First-principles data

[LDA] C54 TiSi2 (001), 10.7 Å film: density of states within about 0.2 eV of the Fermi energy = 0.588 states/eV per atom
[HSE06@PBE] ordered MgS0.5Se0.5 (11-20) (R3m), 14.2 Å film: CBM depth below vacuum = 2.9 eV
[GGA-PBE] WPb2 (P6222): density of states within about 0.2 eV of the Fermi energy = 0.724 states/eV per atom
[PW91] ordered CdS0.5Te0.5 (P-4m2), As_Te defect, 1 in 8 (remark: doubtful: it includes the strain energy of another functional's geometry): ΔE_sub = 1.4 eV
[r²SCAN] ordered NbAs1.5P0.5, slab model of the (010) surface, about 8 Å thick (on the ordered crystal's own axes), with Bi for the outermost As: work function φ = 4.3 eV
[PBE+D3(BJ)] ε-GaTe, Zn_Ga defect (site 1 of 2), 1 in 16: a = 4.095 Å, c = 16.20 Å, average nearest-neighbor distance at the 4-coordinate dopant site = 2.574 Å, change in cell volume per atom = -1.254 %
[GGA-PBEsol] Fe2CoNi (P4/mmm): atomic volume = 11 Å³/atom
[r²SCAN] ordered PbS0.5Se0.5 (11-20) (R-3m), 8.6 Å film: ionisation energy = 4.9 eV